{"formula": "hexagonal BN (0001)/orthorhombic Ca2SnO4 (010) heterojunction", "xc": "r2SCAN+rVV10 with HSE06 band edges", "valence band offset of BN with respect to Ca2SnO4 [eV]": 1.05, "conduction band offset of BN with respect to Ca2SnO4 [eV]": 2.09}
{"formula": "cubic BaSe (100)/cubic BaS (100), lattice match 2", "xc": "r2SCAN+rVV10", "W_sep [J/m²]": 0.337, "shortest nearest-neighbour distance across the interface [angstrom]": 3.66, "interface dipole [eV]": 0.123}
{"formula": "orthorhombic SrZrO3 (001)/orthorhombic CaZrO3 (001) heterojunction, lattice match 3", "xc": "r2SCAN+rVV10 with HSE06 band edges", "valence band offset of SrZrO3 with respect to CaZrO3 [eV]": -0.0196, "conduction band offset of SrZrO3 with respect to CaZrO3 [eV]": -0.349}
{"formula": "Ni3Ta4B2", "sg": "No. 189", "case": "(10-11) slab", "xc": "r2SCAN", "surface energy [J/m²]": 1.89}
{"formula": "a-HfO2–AlFe interface", "xc": "r2SCAN with HSE06 band edges", "remark": "a learned potential made the glass; doubtful", "p-type Schottky barrier height [eV]": 4.36}
{"formula": "interface of GaN with Ga0.25Al0.75N, strained to Al0.5Ga0.5N (10−10)", "xc": "HSE06 with spin–orbit coupling", "conduction band offset of Ga0.25Al0.75N with respect to GaN [eV]": 0.808, "calculated bandgap of GaN [eV]": 3.38, "calculated bandgap of Ga0.25Al0.75N [eV]": 4.86}
{"formula": "cubic AuZn (111)/hexagonal BN (0001)", "xc": "r2SCAN+rVV10", "shortest nearest-neighbour distance across the interface [angstrom]": 3.04, "interface dipole [eV]": 0.919}
{"formula": "C49-TiSi2/GaAs (001) stack", "xc": "r2SCAN with HSE06 band edges", "remark": "this method failed a lab check: a barrier's change between two contacts on one III–V crystal; this method failed a lab check: a barrier's change between two nitrides or other such compounds on Si or Ge", "n-type Schottky barrier height [eV]": 0.819, "p-type Schottky barrier height [eV]": 0.407}
{"formula": "Ga3Ti3HfLu2N3", "sg": "No. 8", "xc": "r2SCAN", "volume per atom [A^3/atom]": 14.6}
{"formula": "orthorhombic SrHfO3 (010)/hexagonal InGaO3 (11-20) heterojunction", "xc": "r2SCAN+rVV10 with HSE06 band edges", "valence band offset of SrHfO3 with respect to InGaO3 [eV]": -0.896, "conduction band offset of SrHfO3 with respect to InGaO3 [eV]": 1.55}
{"formula": "Fm-3m Ag(111) on R-3m Ba3V2O8(0001)", "xc": "r2SCAN+rVV10", "shortest nearest-neighbour distance across the interface [angstrom]": 3.09, "interface dipole [eV]": 1.92}
{"formula": "fcc Au (100)/cubic CaO (100), lattice match 2", "xc": "r2SCAN+rVV10", "remark": "this method failed a lab check: work of separation", "W_sep [J/m²]": 0.885}